Simulation summary

Crystal & Case & Functional & Remark & Result \\
\hline
chlorine-passivated Si(100)-2×1 surface with one chlorine atom on each dimer atom & etch step (*Si)2(*SiCl)SiCl + CF2(g) → (*Si)(*SiCl)SiCl-CF2-*Si (CF2 inserting into the Si-Si back bond), supercell cross-section 1.18 nm² & r2SCAN+rVV10 & its k-points omit Γ, so the gap may be too wide & highest occupied level of the slab (before the step, relative to vacuum) -6.21 eV; lowest unoccupied level of the slab (before the step, relative to vacuum) -4.71 eV \\
β-Si3N4(0001) terminated with 6.0 NH2 and 6.0 NH groups per nm² & reaction N-SiH3* + N → N-SiH2* + NH (hydrogen abstraction by a radical; following N-H* + SiH3(NiPr2) → N-SiH3* + HNiPr2; the grafted Si is bonded to one NH of the surface), slab area 1.50 nm² per cell & r2SCAN+rVV10 & - & highest occupied level of the slab (before the step, relative to vacuum) -4.54 eV; lowest unoccupied level of the slab (before the step, relative to vacuum) -0.65 eV; change in the cell's outward dipole (at the transition state, from the surface before the step) -0.15 e Å \\